Relaxed structures from a DFT study of perovskite BaZrO3 with 2 Ta for Zr and 1 Ba vacancy in 8 formula units; lowest arrangement found, stress-free

They can include metastable forms, forms that only their symmetry keeps from distorting, and reference structures, such as a clean host or a free molecule. Many lattices were held, and may come from another functional. Learned potentials proposed many of the starting structures, and made any amorphous part.

A crystal, started in the perovskite structure (Ba7Ta2Zr6O24), loosely relaxed in PBEsol with the lattice free:
{"group": "Cmm2", "cell": {"a": 11.682, "b": 11.715, "c": 8.283}, "sites": [["Ba", "2a", 0, 0, 0.9937], ["Ba", "2b", 0, 0.5, 0.5008], ["Ba", "2b", 0, 0.5, 0.9945], ["Ba", "4c", 0.25, 0.25, 0.5001], ["Ba", "4c", 0.25, 0.25, 0.9959], ["O", "4d", 0.2389, 0.5, 0.498], ["O", "4d", 0.2476, 0.5, 0.0038], ["O", "4e", 0, 0.2517, 0.0094], ["O", "4e", 0, 0.2568, 0.4907], ["O", "8f", 0.1214, 0.3719, 0.2498], ["O", "8f", 0.1235, 0.3752, 0.7524], ["O", "8f", 0.1247, 0.133, 0.2446], ["O", "8f", 0.1294, 0.1301, 0.7642], ["Ta", "4e", 0, 0.249, 0.2492], ["Zr", "4d", 0.2457, 0, 0.2517], ["Zr", "4d", 0.2472, 0, 0.746], ["Zr", "4e", 0, 0.2473, 0.7431]]}

A crystal, started in the perovskite structure (Ba7Ta2Zr6O24), relaxed in PBEsol with the lattice free:
{"group": "R-3m", "cell": {"a": 11.687, "c": 14.375}, "sites": [["Ba", "3a", 0, 0, 0], ["Ba", "9d", 0, 0.5, 0.5], ["Ba", "9e", 0, 0.5, 0], ["O", "18f", 0, 0.2482, 0], ["O", "18g", 0, 0.2613, 0.5], ["O", "18h", 0.0803, 0.1606, 0.1686], ["O", "18h", 0.0827, 0.1653, 0.6742], ["Ta", "6c", 0, 0, 0.2505], ["Zr", "18h", 0.0051, 0.5025, 0.2498]]}

A crystal, started in the perovskite structure (Ba7Ta2Zr6O24), relaxed in r2SCAN+rVV10 with the lattice free:
{"group": "R-3m", "cell": {"a": 11.718, "c": 14.413}, "sites": [["Ba", "3a", 0, 0, 0], ["Ba", "9d", 0, 0.5, 0.5], ["Ba", "9e", 0, 0.5, 0], ["O", "18f", 0, 0.2487, 0], ["O", "18g", 0, 0.2604, 0.5], ["O", "18h", 0.0802, 0.1604, 0.1689], ["O", "18h", 0.0824, 0.1648, 0.6742], ["Ta", "6c", 0, 0, 0.2507], ["Zr", "18h", 0.0054, 0.5027, 0.2497]]}

A crystal, started in the perovskite structure (Ba7Ta2Zr6O24), relaxed in LDA with the lattice free:
{"group": "R-3m", "cell": {"a": 11.603, "c": 14.272}, "sites": [["Ba", "3a", 0, 0, 0], ["Ba", "9d", 0, 0.5, 0.5], ["Ba", "9e", 0, 0.5, 0], ["O", "18f", 0, 0.2478, 0], ["O", "18g", 0, 0.2621, 0.5], ["O", "18h", 0.0804, 0.1608, 0.1684], ["O", "18h", 0.0829, 0.1658, 0.6745], ["Ta", "6c", 0, 0, 0.2503], ["Zr", "18h", 0.005, 0.5025, 0.2498]]}
